DFT results

Task: estimate the DFT (PBE) result for a neutral Mg vacancy in Mg2Cd3O5 (space group C2/m) (30-atom cell).
Answer: net spin moment of the cell 2 μB and largest spin moment on one atom 0.162 μB

Task: estimate the PBE+D3 result for a neutral silicon monovacancy in sinoite (Si2N2O) (cell size N_atoms = 30).
Answer: net spin moment of the cell 4 μB and largest spin moment on one atom 0.867 μB

Q: What does WC give for a fluorine substitutional on oxygen in rutile TiO2 (1 in every 16 substituted) (remark: doubtful)?
A: The net spin moment of the cell is 0.275 μB and the largest spin moment on one atom is 0.047 μB.

Task: estimate the DFT (PBE) result for a neutral aluminum monovacancy (next to 4 As) in Al3As2Sb (space group I-4m2) (cell size N_atoms = 54) (remark: doubtful).
Answer: net spin moment of the cell 0.231 μB and largest spin moment on one atom 0.015 μB

Q: What does PBE+rVV10L give for a neutral tantalum monovacancy (site 2 of 2) in LiAgTa2O6 (space group R3) (cell size N_atoms = 40)?
A: The net spin moment of the cell is 1 μB and the largest spin moment on one atom is 0.324 μB.

Task: estimate the B3LYP result for an arsenic substitutional on sulfur (site 2 of 3) in ordered CdS0.875Se0.125 (space group Cmmm) (1 in every 14 substituted) (remark: doubtful).
Answer: net spin moment of the cell 0.000 μB and largest spin moment on one atom 0.000 μB

Task: estimate the DFT (PBEsol) result for a gallium substitutional on silicon in GeSi2O6 (space group C2) (25% Ga doping).
Answer: net spin moment of the cell 1 μB and largest spin moment on one atom 0.143 μB

Task: estimate the DFT (PBE) result for a neutral selenium monovacancy (site 3 of 5) in Pb5Sn3Se8 (space group P2/m) (cell size N_atoms = 32) (remark: doubtful).
Answer: net spin moment of the cell 0.000 μB

Task: estimate the DFT (PBEsol) result for a neutral nickel-on-germanium antisite in ordered Ni3Ge0.5Si0.5 (space group P4/mmm) (cell size N_atoms = 32).
Answer: net spin moment of the cell 3.486 μB and largest spin moment on one atom 0.665 μB

Q: What does RPBE give for Te substituting for Cl in a sheet of PbCl2 (4.17% Te)?
A: The net spin moment of the cell is 1 μB and the largest spin moment on one atom is 0.631 μB.

Task: estimate the DFT (PBEsol) result for an oxygen substitutional on nitrogen (next to 3 Al and 3 Sc) in ordered Sc0.6Al0.4N (space group R-3m) (20% O doping) (remark: doubtful).
Answer: net spin moment of the cell 0.120 μB and largest spin moment on one atom 0.025 μB

Task: estimate the revPBE result for a neutral tellurium-on-calcium antisite (next to 6 Te) in ordered CaTe0.75Se0.25 (space group Pm-3m) (cell size N_atoms = 32) (remark: doubtful: the moment doesn't fit the electron count, so bands are partly filled on this k-mesh).
Answer: net spin moment of the cell 1.373 μB and largest spin moment on one atom 0.649 μB

Task: estimate the PBEsol+U result for a nitrogen substitutional on carbon (site 4 of 5) in TiSi4C5 (space group R3m) (6.67% N doping) (remark: doubtful).
Answer: net spin moment of the cell 1 μB and largest spin moment on one atom 0.180 μB

Task: estimate the SCAN result for a lead substitutional on indium (site 1 of 2) in ordered InAl0.5Ga0.5S3 (space group R3) (1 in every 6 substituted) (remark: doubtful).
Answer: net spin moment of the cell 0.250 μB and largest spin moment on one atom 0.041 μB

Task: estimate the revPBE+D3(BJ) result for a neutral cadmium monovacancy (site 2 of 2) in Cd2SeSO8 (space group Pm) (cell size N_atoms = 24).
Answer: net spin moment of the cell 1.999 μB and largest spin moment on one atom 0.379 μB

Q: What does HSEsol give for a hafnium substitutional on tantalum in Ta2O5 (space group Pmmn) (12.5% Hf doping) (remark: doubtful)?
A: The net spin moment of the cell is 0.500 μB and the largest spin moment on one atom is 0.119 μB.

Task: estimate the DFT (r2SCAN) result for Sb substituting for Zr in Zr2GeSiO8 (space group P-4m2) (1 in 4).
Answer: net spin moment of the cell 1 μB and largest spin moment on one atom 0.229 μB

Q: What does DFT (PBE) give for an arsenic substitutional on selenium (site 3 of 3) in ordered WS0.5Se1.5 (space group P3m1) (8.33% As doping) (remark: doubtful: the moment doesn't fit the electron count, so bands are partly filled on this k-mesh)?
A: The net spin moment of the cell is 0.606 μB and the largest spin moment on one atom is 0.119 μB.

Q: What does PBE+D3 give for a neutral zinc monovacancy (site 3 of 3) in CdZn5O6 (space group R3) (cell size N_atoms = 24) (remark: doubtful: the moment doesn't fit the electron count, so bands are partly filled on this k-mesh)?
A: The net spin moment of the cell is 1.518 μB and the largest spin moment on one atom is 0.308 μB.

Q: What does PBE0 give for Ge substituting for Ga (site 4 of 4) in Ga2TeSe (space group P3m1) (1 in 16) (remark: doubtful)?
A: The net spin moment of the cell is 0.000 μB and the largest spin moment on one atom is 0.000 μB.

Task: estimate the r²SCAN+D3(BJ)-ATM result for a fluorine substitutional on oxygen in CsAuO (space group I4/mmm) (8.33% F doping).
Answer: net spin moment of the cell 1 μB and largest spin moment on one atom 0.156 μB

Q: What does optB86b-vdW give for a nitrogen substitutional on oxygen in ordered Mg0.5Zn0.5O (space group R-3m) (1 in every 14 substituted)?
A: The net spin moment of the cell is 0.998 μB and the largest spin moment on one atom is 0.335 μB.

Q: What does DFT-LDA give for a neutral bismuth monovacancy in tetragonal scheelite BiVO4 (cell size N_atoms = 24)?
A: The net spin moment of the cell is 1 μB and the largest spin moment on one atom is 0.450 μB.

Task: estimate the DFT (r2SCAN) result for a neutral Ag vacancy in Cs2AgAlCl6 (space group Fm-3m) (40-atom cell).
Answer: net spin moment of the cell 0.999 μB and largest spin moment on one atom 0.145 μB

Q: What does DFT-LDA give for an antimony substitutional on germanium (site 2 of 2) in SnGe2N4 (space group Cc) (1 in every 8 substituted) (remark: doubtful)?
A: The net spin moment of the cell is 0.072 μB and the largest spin moment on one atom is 0.015 μB.

Q: What does hybrid DFT (HSE06) give for Ge substituting for N (site 2 of 4) in α-Si3N4 (space group P31c) (1 in 16) (remark: doubtful)?
A: The net spin moment of the cell is 0.000 μB and the largest spin moment on one atom is 0.000 μB.

Task: estimate the RPBE result for Sc substituting for W in a sheet of WTe2 (1 in 12) (remark: doubtful).
Answer: net spin moment of the cell 0.500 μB and largest spin moment on one atom 0.050 μB

Task: estimate the DFT-LDA result for a mercury substitutional on aluminum in CsAlO2 (space group I41/amd) (doped at 1 in 8, biaxially strained by -1% in the (001) plane).
Answer: net spin moment of the cell 1 μB and largest spin moment on one atom 0.119 μB

Q: What does PBE+D3(BJ) give for an indium substitutional on tin in a sheet of SnZnS2 (25% In doping) (remark: doubtful: the moment doesn't fit the electron count, so bands are partly filled on this k-mesh)?
A: The net spin moment of the cell is 0.875 μB and the largest spin moment on one atom is 0.235 μB.

Task: estimate the DFT (PBE) result for a neutral Sc vacancy (site 3 of 4) in GaSc2N3 (space group P3m1) (36-atom cell) (remark: doubtful).
Answer: net spin moment of the cell 3 μB

Task: estimate the rVV10 result for a neutral phosphorus-on-chromium antisite in CrPS4 (space group C2/m) (cell size N_atoms = 36).
Answer: net spin moment of the cell 15 μB and largest spin moment on one atom 2.598 μB

Q: What does DFT (PBE) give for a neutral interstitial copper atom in SrCeO3 (space group P3m1) (biaxial ε_∥ = -1.5%, (0001) plane in the ordered lattice's basis, cell size 45 atoms)?
A: The net spin moment of the cell is 1 μB and the largest spin moment on one atom is 0.152 μB.